{"formula": "MgAgCl3", "sg": "R-3", "xc": "DD-RSH-CAM", "calculated bandgap [eV]": 6.3}
{"formula": "V2In", "sg": "No. 139", "case": "-3% biaxial strain in (001), no Poisson relaxation", "xc": "hybrid DFT (HSE06)", "calculated bandgap [eV]": 0.0}
{"formula": "FrRbAg2Te2", "sg": "No. 164", "case": "under an applied pressure of 1.5 GPa", "xc": "DFT-PBEsol", "remark": "without LO-TO splitting", "maximum zone-center phonon frequency (no LO-TO splitting) [cm^-1]": 152}
{"formula": "Sn2TaSe4Te2", "sg": "C2/m", "case": "+1% biaxial strain in the (001) plane", "xc": "r²SCAN+D3(BJ)", "calculated bandgap [eV]": 0.0}
{"formula": "Ga2Al3P3Sb2", "sg": "No. 160", "case": "same cell size and shape as Ga2Al3P3As2", "xc": "DFT (r2SCAN)", "mean nearest-neighbour (NN) spacing [Å]": 2.363, "average distance from the Sb site to its 4 nearest neighbors [Å]": 2.505}
{"formula": "Mo3Cr", "sg": "Pm-3n", "xc": "hybrid DFT (HSE06)", "average DOS within approximately ±0.2 eV of the Fermi level [states/eV per atom]": 0.272}
{"formula": "WZr2TiN4", "sg": "Pmm2", "xc": "DFT-PBEsol", "lowest q = 0 optical phonon frequency ν_opt (minus sign if imaginary) [cm^-1]": 144.5, "total EPC strength λ": 0.470, "electron mean free path (EMFP) at room temperature [nm]": 4.448}
{"formula": "Ac2SH4", "sg": "R-3m", "xc": "DFT-PBEsol", "remark": "without LO-TO splitting", "maximum zone-center phonon frequency (no LO-TO splitting) [cm^-1]": 1113}
{"formula": "Ba2As", "sg": "No. 139", "xc": "DFT (LDA)", "calculated bandgap [eV]": 0.0}
{"formula": "GaAl2N3", "sg": "No. 44", "xc": "DFT (r2SCAN)", "unit-cell edge length a [Å]": 3.121, "unit cell dimension b [Å]": 9.361, "unit cell dimension c [Å]": 4.409, "crystal density [g/cm^3]": 4.272, "mean nearest-neighbour (NN) spacing [Å]": 1.897, "min. N–1NN distance [Å]": 1.886}
{"formula": "ordered MgSe0.5Te0.5", "sg": "No. 122", "case": "under an applied pressure of 4.5 GPa", "xc": "revTPSS", "volume [Å3/atom]": 27}
{"formula": "TaMnIrNi", "sg": "Pmmm", "case": "on the lattice of VMnIrNi", "xc": "DFT (r2SCAN)", "remark": "without LO-TO splitting", "maximum zone-center phonon frequency (no LO-TO splitting) [cm^-1]": 305}